Calculated properties

| Formula | System | Functional | Remark | Energy of segregation from the centre of the film (negative if favourable) [eV per Nd] |
|---|---|---|---|---|
| a free-standing (001) film of 6 cation layers cut from polar orthorhombic (Pca21) ZrO2 | polar axis c, 1×2 cell, with 2 × (OH⁻ added on the positive face and H⁺ added on the negative face), doped with 2 Nd for Zr and 1 O vacancy per 53 Å² cell, dopants in the outermost cation layer at the polarization's positive face | r2SCAN on r2SCAN+rVV10 geometries | the same calculation in r2SCAN+rVV10 missed its lab check; includes a lasting rearrangement of the host; includes a rearrangement of a face with the dopants in the middle | -0.552 |